First-principles data

RPBE ΔSCF on r²SCAN+rVV10 geometries gives a Mo atom (bonded to 6 F) of gaseous molybdenum hexafluoride (MoF6) (isolated molecule) (remark: its lab check passed, but lacked some of these elements; functionals disagree widely; less sure for a transition metal in a compound) a core-level Mo 3d5/2 binding-energy shift (relative to Mo bonded to 6 C in gaseous hexacarbonylmolybdenum) of 8.21 eV.
harmonic transition-state theory on r²SCAN+rVV10//rev-vdW-DF2 gives (CH₃)₃CNH ligand loss from Mo((CH₃)₃CNH)(NH)* to give Mo(NH)* and (CH₃)₃CNH* on the Mo/N-terminated β-Mo₂N(001) surface (remark: the same calculation in rev-vdW-DF2 missed its lab check on barriers; no saddle was found on the path) a log10 of the forward rate constant in s⁻¹ (200 °C) of 0.9, a log10 of the forward rate constant in s⁻¹ (300 °C) of 3.2 and a log10 of the forward rate constant in s⁻¹ (400 °C) of 4.9.
harmonic transition-state theory on rev-vdW-DF2 predicts that the reaction Al(CH3)Cl* → AlCl* + CH3* on Al/Ni-terminated NiAl(110) (remark: this method missed its lab check on barriers) has a log10 of the forward rate constant in s⁻¹ (200 °C) of 4.1, a log10 of the forward rate constant in s⁻¹ (300 °C) of 5.5, a log10 of the forward rate constant in s⁻¹ (400 °C) of 6.4 and a log10 of the backward rate constant in s⁻¹ (300 °C, per site at unit coverages) of 11.2.
r²SCAN+rVV10 gives Zr(NEtMe)4 adsorbed on bare α-quartz SiO2(0001), closed by siloxane bridges (coverage 0.70 per nm², intact) a deformation energy of the surface of 0.00 eV, a deformation energy of the adsorbate of 0.03 eV, an interaction energy of the deformed adsorbate and surface of -0.77 eV and a nonlocal dispersion term of the adsorption energy of -0.63 eV.
PBEsol predicts that a random distribution of O on the N sublattice of HfN (Fm3̄m) (12.0 per 100 lattice sites, or 24% of the N sites) has a shortest distance from O to the nearest O of 2.96 Å, a shortest distance from O to the nearest N of 2.98 Å, a shortest distance from O to the nearest Hf of 2.20 Å, a shortest distance from N to the nearest N of 3.11 Å, a shortest distance from N to the nearest Hf of 2.14 Å and a shortest distance from Hf to the nearest Hf of 2.96 Å.
PBE0-D3(BJ)//ωB97X-D3(BJ) gives the gas-phase dissociation SiMe3(OiPr) → SiMe2(OiPr) + CH3 (remark: not checked against measurements) a bond dissociation energy at 0 K of 3.82 eV.
r²SCAN gives N on O's site in amorphous In-Zn oxide (In:Zn = 2:1) (at an O site originally bonded to Zn at 1.87 Å, In at 2.04 Å, Zn at 2.05 Å) (remark: a learned potential made the glass; not checked against measurements, and a related check on crystals missed; the RPA puts such levels lower in energy; one site in one model; in a larger cell the conduction band may take its electrons) a transition level below conduction band (+1/-1) of 0.05 eV.
ωB97M-V//PBE0-D3(BJ) gives the gas-phase reaction Ti(MeCp)(NH2)3 → Ti(MeCp)(NH2)2 + NH2 (remark: not checked against measurements; unsure, as CCSD(T) disagrees) a bond dissociation enthalpy at 298 K of 298.3 kJ/mol, a Gibbs energy of reaction at 298 K and 1 bar of 249 kJ/mol, a Gibbs energy of reaction at 500 K and 1 bar of 216 kJ/mol and a Gibbs energy of reaction at 700 K and 1 bar of 184 kJ/mol.
PBEsol (partly with r²SCAN force constants) + T-matrix and Boltzmann transport gives bismuth replacing silicon in 4H-SiC (4H polytype, hexagonal (h) Si site, charge +1, no free-carrier scattering, 1e20 defects/cm³) (remark: the same calculation in r2SCAN missed its lab check on dopants that give free carriers; the defect's scattering is probably a little low; from a small supercell, whose images affect the defect strongly) a mean phonon-defect scattering rate (2 THz) of 8.4 ns⁻¹, a mean phonon-defect scattering rate (3 THz) of 370 ns⁻¹, a mean phonon-defect scattering rate (4 THz) of 340 ns⁻¹, a mean phonon-defect scattering rate (6 THz) of 69 ns⁻¹, a mean phonon-defect scattering rate (8 THz) of 69 ns⁻¹ and a mean phonon-defect scattering rate (12 THz) of 70 ns⁻¹.
PBEsol ΔSCF on r²SCAN+rVV10 geometries predicts that an N atom (in F2N; bonded to 2 F, and to Ge of the surface) of reacted NF3 (split into F2N (on Ge) and F (on Si)) on H-terminated Si₀.₅Ge₀.₅(100)-(2×1) (one H per dimer atom) (coverage 0.82 per nm²) (remark: not checked against measurements; one random arrangement of the alloy; other products may be lower; less sure, as electrons probably drifted into a level that the hole pulls down) has a core-level N 1s binding-energy shift (relative to N bonded to 3 F in gaseous NF3) of -7.70 eV.
r²SCAN ΔSCF on HSE06 geometries predicts that the mean line of the regular O atoms inside the amorphous HfO2 in a stack of a-HfO₂ on a-In₂O₃ (remark: one small model of the interface; includes this model's interface dipole) has a core-level O 1s binding-energy shift (relative to the mean line inside the amorphous In2O3) of 0.19 eV.
ωB97M-V//ωB97X-D3(BJ) predicts that the gas-phase dissociation NCl2Br⁻ (much stretched) → NClBr⁻ (as loosely held pieces) + Cl (remark: not checked against measurements) has a dissociation energy at 0 K of 1.77 eV.
ωB97X-D3(BJ) predicts that gaseous SiPh(OMe)⁻ (doublet, anion of: methoxo(phenyl)silicon) has a Hirshfeld charge on the Si atom of -0.19 e, a Hirshfeld charge on the phenyl ligand of -0.50 e, a Hirshfeld charge on the methoxo ligand of -0.31 e, a Hirshfeld spin population on the Si atom of 0.62, a Hirshfeld spin population on the phenyl ligand of 0.29 and a Hirshfeld spin population on the methoxo ligand of 0.09.
B3LYP-D4/C-PCM with no outer waters predicts that [In(SO₄)(OH)(H₂O)₄]⁰(aq) (octahedral, singlet, ligand bound by 1 sulfuryl O; ligand, in any protonation state: sulfate) has a O-H bond length of the most positive H of 0.973 Å, a zero-point energy of 338.9 kJ/mol and a coordination number of In of 6.
a collision-limit estimate on PBE0-D3(BJ) with Lindemann falloff gives the gas-phase reaction Al(N(CH3)2)2(acac) → Al(N(CH3)2)(CH3N)(acac) + CH3 (acac: acetylacetonate) (remark: not checked against measurements) a log10 of an upper bound on the rate constant in s⁻¹ (300 °C, in 100 Pa of N2) of -12.2.
RPBE//r²SCAN+rVV10 gives the etch reaction HfF4(s) + 3 H2(g) → HfH3F(g) + 3 HF(g) of bulk HfF4 (C2/c) (remark: only r2SCAN+rVV10 has a lab check's verdict) an overall reaction energy per atom removed of 6.97 eV.
r²SCAN+rVV10 predicts that single lead adatom on a suspended hexagonal SiO₂ bilayer without defects (where it lands, in a periodic sheet of 84 atoms) has a highest filled level relative to the vacuum (on the atom's side) of -3.97 eV and a lowest empty level relative to the vacuum (on the atom's side) of -2.99 eV.
HSE06 on r²SCAN geometries predicts that an O atom (bonded to 1 In and 2 Ga; 3.89 Å from the defect) at interstitial H (charge +1; as a hydroxyl; nearest metals Ga at 2.4 Å, In at 2.5 Å, Ga at 2.7 Å, Ga at 2.8 Å and In at 3.2 Å) in amorphous phase of In-Ga-Zn-O with 2:2:1 cation stoichiometry (remark: such values missed their lab check; a learned potential made the glass) has a quadrupole coupling C_Q of ¹⁷O of 4.78 MHz.
r²SCAN+rVV10//rev-vdW-DF2 predicts that loss of one H from BH₂OC(CF₃)(CHC(CF₃)(O))* to form BHOC(CF₃)(CHC(CF₃)(O))* and H* on iridium (211) (remark: not checked against measurements; a bond is so stretched that an adsorbate may be little more than its pieces) has a reaction energy (each species adsorbed separately) of -0.88 eV.
scalar-relativistic r²SCAN predicts that an isolated pair of neutral Na and Sc atoms (lowest electronic state found, spin-unrestricted) has a net number of unpaired spins (1.3 Å apart) of 2, a net number of unpaired spins (1.4 Å apart) of 2, a net number of unpaired spins (1.5 Å apart) of 2, a net number of unpaired spins (1.6 Å apart) of 2, a net number of unpaired spins (1.8 Å apart) of 2 and a net number of unpaired spins (2 Å apart) of 2.
ωB97X-D3(BJ) gives gaseous InMe2(iBu) (name: isobutyldimethylindium) a In-C distance (center to ligand) of 2.161 Å, a smallest C-In-C angle of 118 degrees and a largest C-In-C angle of 125 degrees.
r²SCAN+rVV10 gives the reaction Zr(NH2)3* + F* + NH3(g) → Zr(NH2)4* + HF(g) at a top Zr atom (originally bonded to 6 F) on β-ZrF4(100) (1.54 nm² cell) (remark: not checked against measurements; a state may be metastable) a reaction energy of the ligand's uptake of 1.27 eV.
transition-state theory on r²SCAN+rVV10 predicts that one He atom in a-SiCN:H with 21 at.% H (modeled as Si₄₆N₃₂C₂₆H₂₈) (at one cell's bottleneck, in a ring of 8 Si, 4 C and 4 N atoms, centred 1.65 Å from the nearest atom of the undisturbed glass, closest contact He to H 1.86 Å) (remark: not checked against measurements; the glass is a bond-switching model; uncertain by an order of magnitude or more; a real film may be far more permeable) has a log10 of the permeability in mol/(m s Pa) (that cell's, dilute gas, 25 °C) of -21.8, a log10 of the permeability in mol/(m s Pa) (that cell's, dilute gas, 200 °C) of -18.6 and a log10 of the permeability in mol/(m s Pa) (that cell's, dilute gas, 400 °C) of -17.0.
PBE0-D3(BJ)//ωB97X-D3(BJ) predicts that the As–N bond in gas-phase AsN (parent molecule: arsenic mononitride) (remark: not checked against measurements) has a bond dissociation energy at 0 K of 4.53 eV.
RPBE//rev-vdW-DF2 gives CHOH* on Si-terminated C54-TiSi₂(111) (remark: the same calculation in rev-vdW-DF2 missed its lab check) a formation energy (against CH4(g), H2O(g) and H2(g)) of 2.57 eV.
vdW-DF2 predicts that MeSH adsorbed on TiN(111), with a full layer of O in the places of the next N, and H on one O in three (coverage 1.08 per nm², intact) (remark: not checked against measurements; an idealized termination) has an adsorption energy (negative if bound) of -0.51 eV.
PBEsol gives rocksalt MgO ((111) film clamped to the lattice of VN, space group R-3m, pseudocubic axes a ≤ b ≤ c) (remark: not checked against measurements) a lattice constant a of 4.137 Å, a lattice constant b of 4.137 Å, a lattice constant c of 4.137 Å, a volume per formula unit of 17.67 Å³ and a largest deviation of a cell angle from 90° of 1.7 degrees.
transition-state theory on r²SCAN+rVV10 gives the reaction Mo(CO)6 → Mo(CO)6* (between the inhibitors) at a full inhibitor layer of (dimethylamino)trimethylsilane (bound by SiMe3(NMe2) → SiC5H14N* + ½ H2; 2.0 per nm²) on W (110), bare (1.48 nm² cell, gas at 10 Pa) (remark: not checked against measurements; from a constrained structure, not a true saddle; the inhibitors move aside, over an unknown barrier; the top may be a constrained point on the way into the layer; with estimated vibrations) a log10 of the prefactor of the reaction from the adsorbed state in s⁻¹ (250 °C) of 10.4 and a log10 of the rate constant of the reaction from the adsorbed state in s⁻¹ (250 °C) of 12.1.
scalar-relativistic r²SCAN predicts that a two-atom system of uncharged Nb and Bi in free space (lowest electronic state found, head-on collision, by centre-of-mass energy) (remark: not checked against measurements; lacks spin-orbit coupling, which matters here) has a distance of closest approach (at 1 eV) of 2.102 Å, a distance of closest approach (at 3 eV) of 2.012 Å, a distance of closest approach (at 10 eV) of 1.818 Å, a distance of closest approach (at 30 eV) of 1.578 Å, a distance of closest approach (at 100 eV) of 1.275 Å and a distance of closest approach (at 300 eV) of 1.001 Å.
CCSD(T)//ωB97X-D3(BJ) predicts that the reaction CF₃CF=CHF(g) + e⁻ → CF₃CFCF(g) + H⁻(g) (parent molecule: (Z)-1,2,3,3,3-pentafluoropropene) (remark: not checked against measurements) has a thermochemical threshold energy at 0 K of 4.25 eV.
PBE0-D3(BJ) predicts that the gas-phase reaction ScCl3(C2H4) → ScCl3 + C2H4 has a Sc-C distance to the leaving ligand in the reactant of 2.684 Å, a total Wiberg-Mayer bond order to the leaving ligand of 0.30, a Bader charge on the leaving ligand in the reactant of 0.07 e and an electronic dissociation energy to unrelaxed fragments of 90 kJ/mol.
PBE0-D3(BJ)//ωB97X-D3(BJ) gives gas-phase SiHI₂ fragmenting into SiI₂ and atomic hydrogen (remark: not checked against measurements) a bond dissociation energy at 0 K of 2.16 eV.